DFT results

| crystal | symmetry | case | theory | remark | result |
|---|---|---|---|---|---|
| SnPt3Te8 | P2/m | -3% biaxial strain in the (010) plane | PBEsol | doubtful: it relaxed to a cell whose proportions differ from the given one's by over 8% | volume 25 Å³/atom |
| Hg3ZnSe2Te2 | R3m | on the lattice of Cd3ZnSe2Te2 | HSE06 | - | calculated band gap 0.0 eV |
| Li4SiGeS6 | Cm | - | vdW-DF-cx | - | volume 20 Å³/atom |
| Bi2Se2Te | R3m | +3% biaxial strain in the (0001) plane, other dimensions held | CHGNet 0.3.0+D3(BJ) (machine-learned potential) | doubtful: it relaxed to a cell whose proportions differ from the given one's by over 8% | energy relative to the unstrained cell 11.86 meV/atom; mean in-plane stress, positive in tension 1.788 GPa |
| defect chalcopyrite CdAl2Te4 | I-4 | - | LDA | - | volume 31 Å³/atom |
| TaPd7 | Fm-3m | - | HSE03 | - | calculated band gap 0.0 eV |
| In5Sn2 | C2/m | +1% uniaxial strain along [100] | r2SCAN | - | volume 27 Å³/atom |
| Ti2MnPt2CuIn2 | P-4m2 | - | HSE06 | - | density of states within about 0.2 eV of the Fermi level 0.385 states/eV per atom; spin polarisation near the Fermi level -10.52 %; largest spin moment on one atom 4.255 μB |
| Pb8Te3SeH8 | C2/m | - | PET-OMat-S (machine-learned potential) | without LO-TO splitting | highest zone-center phonon 846 cm-1 |
| InGa3S4 | R3m | - | HSE06+D3 | - | calculated band gap 2.3 eV |
| ScRuZn5 | P4/mmm | +2.4% biaxial strain in the (001) plane, other dimensions held | LDA | - | density of states within about 0.2 eV of the Fermi level 0.627 states/eV per atom |
| W3MoO12 | Pmmm | +1.6% biaxial strain in the (010) plane, other dimensions held | r2SCAN | - | mean distance to the nearest neighbour 1.920 Å; shortest distance from W to its first shell of neighbours 1.918 Å; longest distance from W to its first shell of neighbours 1.933 Å |
| MgLaIrGe2 | F222 | I-4m2 order | HSE06 | - | density of states within about 0.4 eV of the Fermi level 0.371 states/eV per atom |
| SbSeCl | Cm | - | rVV10 | - | density 4.541 g/cm³; mean distance to the nearest neighbour 2.838 Å; lattice constant a 12.09 Å; lattice constant b 8.132 Å; lattice constant c 9.256 Å; β of the conventional cell 130.6 ° |
| Mg2Mn2S3Se | Cm | +3% uniaxial strain along [001] | r2SCAN | - | volume 23 Å³/atom |
| Al4RuCo4Ni | P4/mmm | - | PET-OMat-S (machine-learned potential) | - | elastic constant C44 130.3 GPa; Poisson's ratio (Hill average) 0.273; longitudinal speed of sound in a polycrystal 6.570 km/s; transverse speed of sound in a polycrystal 3.670 km/s; elastic Debye temperature 532.5 K |
| 2H delafossite silver aluminium oxide | - | +3.6% shear strain between [11-20] and [1-100] | r2SCAN | doubtful: two programs disagree under PBEsol | hole mass (harmonic mean over directions) 2.203 m_e |
| thallium lead trichloride (TlPbCl3) | Pnma | - | PBEsol | doubtful | electron effective mass 0.47 m_e |
| BaSrZn2Sn2 | P-3m1 | - | SCAN | - | calculated band gap 0.0 eV |
| HfGe3 | Cmcm | - | PBEsol | - | density of states within about 0.2 eV of the Fermi level 0.279 states/eV per atom |
| GaAl3P3As | P3m1 | - | PBEsol+D3 | - | volume 21 Å³/atom |
| GdAu2Mg | Fm-3m | - | PBEsol | - | elastic Debye temperature 144.7 K |
| Ba3FeTa2O9 | P-3m1 | -3% biaxial strain in the (0001) plane | r2SCAN | - | largest spin moment on one atom 3.668 μB; mean in-plane stress, positive in tension -10.50 GPa |
| Hf3RhNi2Al3 | P-62m | - | r2SCAN | - | bulk modulus 160 GPa |
| Ag2ZnSiS2Te2 | C2 | - | r2SCAN | - | median energy of the optical transitions 4.864 eV |
| Sc2S2Se | R-3m | - | LDA | - | formation energy -2.0 eV/atom |
| Zr2Al3 | Fdd2 | - | r2SCAN | - | volume 19 Å³/atom |
| Ba3CaAg4Se2Te2F4 | I4mm | +1.6% biaxial strain in the (001) plane | r2SCAN | - | energy relative to the unstrained cell 1.895 meV/atom; mean in-plane stress, positive in tension 0.862 GPa |
| Mn3CdGe2 | P6/mmm | - | PBEsol+DMFT | - | calculated band gap 0.0 eV |
| C12H4N2Se2 | P-1 | - | SG4 | doubtful | hole mass (harmonic mean over directions) 3.129 m_e |
| Zr5S4 | I4/m | +1.5% biaxial strain in the (001) plane | r2SCAN | - | density of states within about 0.2 eV of the Fermi level 0.706 states/eV per atom; energy relative to the unstrained cell 3.991 meV/atom; mean in-plane stress, positive in tension 2.020 GPa |
| PbGe3 | I-42d | - | PET-OMat-S (machine-learned potential) | - | formation energy 0.2 eV/atom |